Calculated properties

At the DFT-r2SCAN level, DyCoC2 in Amm2 shows an electric field gradient V_zz at Co of 8.60 ×10²¹ V/m², a Co quadrupolar asymmetry parameter η_Q of 0.24, a Co quadrupolar coupling constant C_Q (absolute value) of 87.4 MHz, a highest zero-field quadrupole resonance frequency of the Co nuclei of 18.6 MHz, an electric field gradient V_zz at C of -2.75 ×10²¹ V/m² and a C quadrupolar asymmetry parameter η_Q of 0.94.

At the DFT-r2SCAN level, Ca1 Ga2 Pd2 in P4/nmm shows an electric field gradient V_zz at Ca of 1.11 ×10²¹ V/m², a Ca quadrupolar asymmetry parameter η_Q of 0.00, a Ca quadrupolar coupling constant C_Q (absolute value) of 1.10 MHz and a highest zero-field quadrupole resonance frequency of the Ca nuclei of 0.236 MHz.